Computed values

r2SCAN molecular dynamics run on reconstructed amorphous SiO₂ with F, one impact of a neutral 25 eV Xe atom, θ = 0°, impact point 0.1 Å from the uppermost Si atom, impact parameter 0.89 Å to an F at +0.8 Å and 0.10 Å to an Si at −0.4 Å relative to the top, Ts = 0 K (remark: not checked against measurements; the total energy wasn't well conserved; one trajectory, not a mean; a learned potential made the glass) finished: KE of reflected Xe = 0.53 eV, scattered Xe energy normalized to its incident energy = 2.1 %
LAK ΔSCF on r2SCAN geometries run on a-Ga-Zn-O (cation ratio Ga:Zn = 1:1), Zn atom (neighbours O at 1.92, 2.00 and 2.06 Å; H at 1.59 Å; nearest metal Ga at 2.83 Å; 1.59 Å from the defect) at an O vacancy holding two H (charge 0; as two H on metals; the missing O was bonded to 2 Ga and 1 Zn; nearest metals Ga at 1.8 Å, Ga at 1.9 Å, Zn at 2.4 Å, Zn at 2.6 Å and Ga at 3.4 Å) (remark: not checked against measurements; a learned potential made the glass; includes a lasting rearrangement of the glass) finished: zinc 2p core-level binding energy minus its mean value in the film without defects = 0.47 eV
r2SCAN+rVV10 run on single Re atom adsorbed on graphene (remark: this method missed its lab check on metal adatoms; functionals disagree on its spin) finished: Ead, free-atom reference (negative for exothermic adsorption) = -0.216 eV
RPBE//rev-vdW-DF2 run on Rh(C2H4)2(acac) adsorbed on Rh(100), acac: acetylacetonate (remark: the same calculation in rev-vdW-DF2 missed its lab check) finished: surface binding energy of the adsorbate, Eb (negative if bound) = -0.08 eV, E_f (vs. Rh(s), CH₄(g), H₂O(g), H₂(g)) = 11.19 eV
HSE06 ΔSCF on r2SCAN+rVV10 geometries run on clean Ge(100)-p(2×2) with buckled dimers, W atom (bonded to 6 F, and to Ge of the surface) of intact adsorbed WF6, adsorbed at an areal density of 0.78/nm² (remark: its lab check passed, but had no case like this; partly dissociated, with a bond stretched by over 18%; its calibration, in a metal, may not carry over; less sure, as electrons probably drifted into a level that the hole pulls down; less sure for a transition metal in a compound) finished: binding energy Eb of the tungsten 4f7/2 level with respect to the vacuum level of the surface without adsorbates (calibrated to one measured line) = 40.71 eV
ωB97X-D3(BJ) run on gaseous Ta(OH)2Cl3 finished: electric dipole magnitude = 3.14 D
r2SCAN meta-GGA run on a-Ga-Zn-O (cation ratio Ga:Zn = 1:2), Zn atom (bonded to 4 O; 3.60 Å from the defect) at an O vacancy with one H 2.4 Å away (charge -1; as H on metal; the missing O was bonded to 1 Ga and 3 Zn; the metals nearest to the vacant site are Zn at 1.6 Å, Ga at 1.8 Å, Zn at 2.0 Å, Zn at 2.5 Å and Zn at 3.5 Å) (remark: such values missed their lab check; a learned potential made the glass; metals trap two of the electrons, and in HSE06 such forms are almost never as stable as charge +1) finished: ⁶⁷Zn quadrupole coupling constant (C_Q) = 46.6 MHz, asymmetry ηQ of the quadrupole coupling tensor = 0.24
r2SCAN meta-GGA run on TiBaO₃ [P4mm, No. 99], tetragonal perovskite cell, [111] tension, otherwise stress-free (remark: in r2SCAN the structure is unstable, or nearly so, even before it's strained; the structure may change to another form before the highest stress) finished: true stress at 15% elongation = 12.6 GPa, true stress at 17.5% elongation = 12.4 GPa
RPBE run on cobalt substituting for nickel at the Σ5 (210)[001] symmetric tilt grain boundary in fluorite NiSi₂, solute coverage of one atom per 1.30 nm² (remark: not checked against measurements; the cut leaves faces that lie above the crystal's plain ones) finished: Δ(2γ_int) per solute atom in the Rice-Wang model, solute at its most stable site on either fracture surface (negative = embrittling) = 0.35 eV
LAK on r2SCAN geometries run on amorphous In-Zn oxide (In:Zn = 2:1), O atom (bonded to 3 In and 1 Zn; 3.28 Å from the defect) at interstitial H (charge +1; as a hydroxyl; nearest metals Zn at 2.4 Å, In at 2.6 Å, In at 2.7 Å, In at 2.7 Å and Zn at 3.0 Å) (remark: such values missed their lab check; a learned potential made the glass; includes a lasting rearrangement of the glass) finished: ¹⁷O QCC (C_Q) = 2.52 MHz
HSE06 hybrid DFT run on corundum (Al₂O₃), complex of substitutional hafnium on the aluminum site and substitutional silicon on the aluminum site (Hf(Al)–Si(Al)), charge +1, spin 1/2, about C3 symmetry, nucleus: Al with 6 O at 1.81 to 2.01 Å, 3.8 Å from the atom with the most spin, mean of 3 alike (remark: this charge is never the stable one; the isotropic part lacks core polarization) finished: principal ²⁷Al hyperfine coupling of smallest magnitude = 8.23 MHz, intermediate-magnitude principal component of A(²⁷Al) = 8.69 MHz, aluminum-27 A-tensor principal value with the largest magnitude = 11.2 MHz
PBEsol on r2SCAN+rVV10 geometries run on freestanding (001)-oriented tetragonal HfO₂ (P42/nmc) thin film with a thickness of 6 cation layers, orientation given for a 3.6 × 3.6 × 5.2 Å bulk cell, each surface carrying 2 adsorbed H₂O per 25 Å² (remark: not checked against measurements; the film left that phase as it relaxed, and what it became depends on the search; sensitive to the arrangement of H) finished: vacuum-level difference ΔE_vac between the two sides (absolute value) = 0.00 eV